Ac2FeN3 (Immm), O substituting for N (next to 2 Fe), 1 in 18
functional: M08-HX
remark: doubtful
total spin magnetic moment of the cell: 0.000 μ_B
highest spin moment of any atom: 3.204 μ_B

trigonal LaScNi2Ga2 (P-3m1)
functional: r2SCAN+rVV10+SOC
DOS within ~0.4 eV of EF: 0.749 states/eV per atom

tetragonal Hf8Si (I4/mmm), (100) surface, 9.3 Å thin film
functional: PBEsol
DOS within ~0.2 eV of EF: 1.017 states/eV per atom

trigonal LaMnSbO6 (P312), neutral Cu interstitial defect, 27 atoms/cell
functional: HSE06
remark: doubtful: the run may have ended in a false, metastable or unconverged electronic or spin state
computed widest gap in the density of states around EF: 1.029 eV
computed electronic gap between occupied and empty levels: 1.029 eV
total spin magnetic moment of the cell: 8 μ_B
highest spin moment of any atom: 2.771 μ_B